Computed values

Q: What does TASK on r2SCAN+rVV10 geometries give for a shorted capacitor of wurtzite Al0.67Sc0.33N (0001) on Pt(111) and under W-ended WN(0001) (8 cation planes thick, ordered alloy with zigzag chains of the rarer cation, fcc Pt and NiAs-type WN strained to fit the film, abrupt single-domain model, at the bottom electrode) (remark: the same calculation in r2SCAN+rVV10 missed its lab check; includes any change in the interface's bonding)?
A: The change in the interfacial barrier E_C − E_F on ferroelectric switching (P away from minus toward the electrode) is -0.43 eV.

Q: What does LDA on r2SCAN+rVV10 geometries give for a shorted capacitor of wurtzite Al0.67Sc0.33N (0001) on Pt(111) and under Nb-ended NbN(111) (8 cation planes thick, ordered alloy with zigzag chains of the rarer cation, fcc Pt and rock-salt NbN strained to fit the film, abrupt single-domain model, at the top electrode) (remark: the same calculation in r2SCAN+rVV10 missed its lab check; the top electrode is strained by up to 5.0%; a band edge is near the Fermi level in r2SCAN+rVV10, so carriers may spill into the film; includes any change in the interface's bonding)?
A: The change in the interfacial barrier E_C − E_F on ferroelectric switching (P away from minus toward the electrode) is 0.95 eV.

Task: estimate the PBEsol on r2SCAN+rVV10 geometries result for a slab of Pca2_1 Hf0.5Zr0.5O2(111) in contact on both sides with the (111) surface of short-circuited rhodium electrodes (6 cation planes thick, ordered alloy, fcc Rh strained to fit the film, abrupt single-domain model, polarization counted from cubic fluorite, with 1/2 O removed and 1/2 N added for each outermost cation at its top interface, at the top electrode) (remark: the same calculation in r2SCAN+rVV10 missed its lab check; includes any change in the interface's bonding).
Answer: change in the interfacial barrier E_C − E_F on ferroelectric switching (P away from minus toward the electrode) 0.12 eV

Task: estimate the PBEsol on r2SCAN+rVV10 geometries result for a shorted capacitor of tetragonal (P4mm) BaTiO3 (001) between Pt(001) electrodes (17 cation planes thick, ending in BaO, fcc Pt strained to fit the film, abrupt single-domain model, with Pb in place of all the outermost cations at its top interface, at the bottom electrode) (remark: the same calculation in r2SCAN+rVV10 missed its lab check; includes any change in the interface's bonding).
Answer: change in the interfacial barrier E_C − E_F on ferroelectric switching (P away from minus toward the electrode) -0.43 eV

Task: estimate the r2SCAN+rVV10 result for a shorted FeCAP made of (001)-oriented Pca21 HfO2 and (111)-oriented, titanium-terminated TiN electrodes (8 cation planes thick, rock-salt TiN strained to fit the film, abrupt single-domain model, polarization counted from cubic fluorite, with 1/2 F added for each outermost cation at its top interface, at the top electrode) (remark: this method missed its lab check; includes any change in the interface's bonding).
Answer: change in the interfacial barrier E_C − E_F on ferroelectric switching (P away from minus toward the electrode) 0.54 eV and effective screening length λ_eff 0.045 angstrom

Q: What does LDA on r2SCAN+rVV10 geometries give for a shorted FeCAP made of (001)-oriented Pca21 Hf0.5Zr0.5O2 and (111)-oriented, titanium-terminated TiN electrodes (8 cation planes thick, ordered alloy, rock-salt TiN strained to fit the film, abrupt single-domain model, polarization counted from cubic fluorite, with Ta in place of all the outermost cations and 1/2 O added for each outermost cation at its top interface, at the top electrode) (remark: the same calculation in r2SCAN+rVV10 missed its lab check; includes any change in the interface's bonding)?
A: The change in the interfacial barrier E_C − E_F on ferroelectric switching (P away from minus toward the electrode) is 0.16 eV.

Task: estimate the LDA on r2SCAN+rVV10 geometries result for the Mo/o-HfO2/Mo stack in short circuit ((001)-oriented Pca2_1 film, (110)-oriented metal) (8 cation planes thick, bcc Mo strained to fit the film, abrupt single-domain model, polarization counted from cubic fluorite, with 1/2 O added and 1/2 H added for each outermost cation at its top interface, at the bottom electrode) (remark: the same calculation in r2SCAN+rVV10 missed its lab check; includes any change in the interface's bonding).
Answer: change in the interfacial barrier E_C − E_F on ferroelectric switching (P away from minus toward the electrode) -0.48 eV

Task: estimate the PBEsol with a finer k-mesh on r2SCAN+rVV10 geometries result for the Mo/o-ZrO2/Mo stack in short circuit ((001)-oriented Pca2_1 film, (110)-oriented metal) (8 cation planes thick, bcc Mo strained to fit the film, abrupt single-domain model, polarization counted from cubic fluorite, with 1 O removed for each outermost cation at its top interface, at the bottom electrode) (remark: the same calculation in r2SCAN+rVV10 missed its lab check; includes any change in the interface's bonding).
Answer: change in the interfacial barrier E_C − E_F on ferroelectric switching (P away from minus toward the electrode) -0.09 eV